{"formula": "interstitial O near the interface of amorphous HfO2 on amorphous SiO2", "case": "6.0 Å into the amorphous HfO2 from interface 1, bonded to 2 O at charge +2, bonded to 3 Hf at charge -2", "xc": "TASK", "remark": "one site in one model; a metastable level in HSE06; includes a wider rearrangement of the stack; the defect moves or rebonds away from this site; not converged with the cell's size; its depth differs with its charge; the same calculation in HSE06 missed its lab check", "transition level above valence band of amorphous HfO2 (+1/-2) [eV]": 0.76, "transition level above valence band of amorphous HfO2 (0/-1) [eV]": 1.01, "transition level above valence band of amorphous HfO2 (-1/-2) [eV]": 0.50}